formula & method & remark & result \\
\hline
Ti_Pt defect in a free-standing 1T-PtSe$_{2}$ monolayer & hybrid DFT (HSE06) & - & q at E$_{F}$ = E$_{VBM}$ + E$_{g}$/2 0.00 e; largest stable q (signed) 0.00 e; minimum stable defect charge q$_{min}$ -1 e \\
Ti on Zr's site in free-standing monolayer 1T-ZrS2 & hybrid DFT (HSE06) & a charge is only barely stable & q at E$_{F}$ = E$_{VBM}$ + E$_{g}$/2 0.00 e; largest stable q (signed) 2 e; minimum stable defect charge q$_{min}$ -1 e \\
substitutional Ni on the S site in freestanding 2H-MoS$_{2}$ monolayer & hybrid DFT (HSE06) & - & q at E$_{F}$ = E$_{VBM}$ + E$_{g}$/2 0.00 e; largest stable q (signed) 1 e; minimum stable defect charge q$_{min}$ -1 e \\
Nb_W + H adatom pair in a suspended 2H-WSe$_{2}$ monolayer & hybrid DFT (HSE06) & a charge is only barely stable & q at E$_{F}$ = E$_{VBM}$ + E$_{g}$/2 0.00 e; largest stable q (signed) 0.00 e; minimum stable defect charge q$_{min}$ -1 e \\
Au on N's site in free-standing monolayer h-BN & dielectric-dependent range-separated hybrid r2SCAN & - & q at E$_{F}$ = E$_{VBM}$ + E$_{g}$/2 0.00 e; largest stable q (signed) 2 e; minimum stable defect charge q$_{min}$ -1 e \\
CO-for-Se substitution in a suspended 2H-MoSe$_{2}$ monolayer & dielectric-dependent range-separated hybrid r2SCAN & - & q at E$_{F}$ = E$_{VBM}$ + E$_{g}$/2 0.00 e; largest stable q (signed) 1 e; minimum stable defect charge q$_{min}$ -1 e \\
Pd on Mo's site in free-standing monolayer 2H-MoTe2 & r2SCAN+rVV10 & - & q at E$_{F}$ = E$_{VBM}$ + E$_{g}$/2 0.00 e \\
In_ad on free-standing ML InSe & hybrid DFT (HSE06) & - & q at E$_{F}$ = E$_{VBM}$ + E$_{g}$/2 1 e; largest stable q (signed) 1 e; minimum stable defect charge q$_{min}$ 0.00 e \\